First-principles data

formula	space group	case	functional	remark	result
MgZnO2	I-42d	-0.75% biaxial strain in the (001) plane	DFT-HSE06	doubtful	directionally averaged hole effective mass (harmonic mean) 1.014 m_e
Mg2CdSe2Te	Cmc21	-	PBE0	-	calculated E_gap 3.44 eV